First-principles data

Task: estimate the LAK on r2SCAN geometries result for a Ga atom (bonded to 4 O; 2.90 Å from the defect) at an O vacancy holding one H (charge -1; as H on metal; the missing O was bonded to 2 Ga and 1 Zn; nearest metals Ga at 1.6 Å, Ga at 1.6 Å, Zn at 2.3 Å, Ga at 2.9 Å and Ga at 3.1 Å) in amorphous Ga-Zn-O with Ga:Zn = 5:1 (remark: such values missed their lab check; a learned potential made the glass; metals trap two of the electrons).
Answer: gallium-71 quadrupolar coupling C_Q 15.7 MHz

Task: estimate the DFT (r2SCAN) result for a Ga atom (neighbours O at 1.79, 1.89 and 1.90 Å; H at 1.53 Å; nearest metal Ga at 3.06 Å; 1.53 Å from the defect) at interstitial H (charge -1; as H on metal; nearest metals Ga at 1.5 Å, Ga at 1.9 Å, Ga at 2.8 Å, In at 3.0 Å and Ga at 3.1 Å) in amorphous In-Ga-O with In:Ga = 1:2 (remark: such values missed their lab check; a learned potential made the glass; usually not the lowest form at this charge).
Answer: gallium-71 quadrupolar coupling C_Q -31.8 MHz and quadrupolar asymmetry 0.35

Task: estimate the LAK on r2SCAN geometries result for a Ga atom (bonded to 4 O; 2.90 Å from the defect) at an O vacancy holding one H (charge -1; as H on metal; the missing O was bonded to 1 In, 1 Ga and 1 Zn; nearest metals Ga at 1.7 Å, In at 2.0 Å, Zn at 2.2 Å, Ga at 3.2 Å and Ga at 3.7 Å) in amorphous In-Ga-Zn oxide (In:Ga:Zn = 1:4:1) (remark: such values missed their lab check; a learned potential made the glass; metals trap two of the electrons, and in HSE06 such forms are almost never as stable as charge +1).
Answer: gallium-71 quadrupolar coupling C_Q 16.9 MHz

Task: estimate the DFT (r2SCAN) result for a Ga atom (neighbours O at 1.86, 1.91, 2.06 and 2.12 Å; H at 1.58 Å; nearest metal Ga at 3.17 Å; 1.58 Å from the defect) at an O vacancy holding one H (charge -1; as H on metal; the missing O was bonded to 3 Ga; nearest metals Ga at 1.6 Å, Ga at 1.8 Å, Ga at 2.5 Å, Ga at 3.4 Å and Ga at 3.6 Å) in amorphous In-Ga-O with In:Ga = 1:5 (remark: such values missed their lab check; a learned potential made the glass; metals trap two of the electrons, and in HSE06 such forms are almost never as stable as charge +1).
Answer: gallium-71 quadrupolar coupling C_Q -17.7 MHz and quadrupolar asymmetry 0.75